First-principles data

- BiMnSn2Te5 (#4): r²SCAN+rVV10 shifted to the HSE06 gap refractive index at long wavelengths 5.15, electronic permittivity 26.5, refractive index at 589 nm 4.37, birefringence at long wavelengths 0.830, birefringence at 589 nm 0.716, onset of direct absorption at 1 per μm 0.46 eV
- C10H10Cl2N2 (#2): r²SCAN+rVV10 shifted to the HSE06 gap refractive index at long wavelengths 1.76, electronic permittivity 3.11, refractive index at 589 nm 1.81, birefringence at long wavelengths 0.421, birefringence at 589 nm 0.482, Abbe number 22
- Ba2Sr3CaTe6 (#12): r²SCAN+rVV10 shifted to the HSE06 gap refractive index at long wavelengths 2.35, electronic permittivity 5.53, refractive index at 589 nm 2.54, birefringence at long wavelengths 0.004, birefringence at 589 nm 0.006, onset of direct absorption at 1 per μm 2.95 eV
- Bi3TaO7 (C2221): r²SCAN shifted to the HSE06 gap + SOC refractive index at long wavelengths 2.46, electronic permittivity 6.05, refractive index at 589 nm 2.60, birefringence at long wavelengths 0.045, birefringence at 589 nm 0.051, Abbe number 13
- ordered Rb0.25K0.75H (#221): r²SCAN shifted to the HSE06 gap refractive index at long wavelengths 1.59, electronic permittivity 2.52, refractive index at 589 nm 1.63, Abbe number 18, onset of direct absorption at 1 per μm 4.15 eV, calculated onset above band gap 0.00 eV
- C7H10N2O6 (#15): r²SCAN+rVV10 shifted to the HSE06 gap refractive index at long wavelengths 1.65, electronic permittivity 2.71, refractive index at 589 nm 1.66, birefringence at long wavelengths 0.132, birefringence at 589 nm 0.141, Abbe number 54
- LaCuF5 (#15): r²SCAN shifted to the HSE06 gap refractive index at long wavelengths 1.47, electronic permittivity 2.16, refractive index at 589 nm 1.48, birefringence at long wavelengths 0.044, birefringence at 589 nm 0.049, Abbe number 70
- NaBa3Eu3Si6O20 (#40): r²SCAN shifted to the HSE06 gap refractive index at long wavelengths 1.65, electronic permittivity 2.71, refractive index at 589 nm 1.67, birefringence at long wavelengths 0.006, birefringence at 589 nm 0.006, Abbe number 44
- AcAl2CrO6 (#15): r²SCAN+U shifted to the HSE06 gap refractive index at long wavelengths 1.85, electronic permittivity 3.41, refractive index at 589 nm 1.87, birefringence at long wavelengths 0.034, birefringence at 589 nm 0.035, Abbe number 48
- Cs2Er2PuS6 (#12): r²SCAN+rVV10 shifted to the HSE06 gap refractive index at long wavelengths 2.14, electronic permittivity 4.59, refractive index at 589 nm 2.28, birefringence at long wavelengths 0.179, birefringence at 589 nm 0.284, onset of direct absorption at 1 per μm 2.24 eV
- Cs4TcSiS6 (#1): r²SCAN+rVV10 shifted to the HSE06 gap refractive index at long wavelengths 2.06, electronic permittivity 4.24, refractive index at 589 nm 2.31, birefringence at long wavelengths 0.208, birefringence at 589 nm 0.206, onset of direct absorption at 1 per μm 2.09 eV
- CaSeO3 (#14): r²SCAN shifted to the HSE06 gap refractive index at long wavelengths 1.83, electronic permittivity 3.35, refractive index at 589 nm 1.86, birefringence at long wavelengths 0.147, birefringence at 589 nm 0.156, Abbe number 42
- AcBeBrF4 (C2/m): r²SCAN shifted to the HSE06 gap refractive index at long wavelengths 1.61, electronic permittivity 2.60, refractive index at 589 nm 1.63, birefringence at long wavelengths 0.086, birefringence at 589 nm 0.093, Abbe number 49
- RbSrVS4 (P21/m): r²SCAN+rVV10 shifted to the HSE06 gap refractive index at long wavelengths 2.29, electronic permittivity 5.26, refractive index at 589 nm 2.53, birefringence at long wavelengths 0.086, birefringence at 589 nm 0.153, onset of direct absorption at 1 per μm 2.72 eV
- Rb2AcBiSe4 (P2/m): r²SCAN+rVV10 shifted to the HSE06 gap refractive index at long wavelengths 2.52, electronic permittivity 6.37, refractive index at 589 nm 2.80, birefringence at long wavelengths 0.218, birefringence at 589 nm 0.363, onset of direct absorption at 1 per μm 2.66 eV
- Sr2CaMoO6 (#59): r²SCAN shifted to the HSE06 gap refractive index at long wavelengths 2.08, electronic permittivity 4.33, refractive index at 589 nm 2.16, birefringence at long wavelengths 0.029, birefringence at 589 nm 0.037, Abbe number 18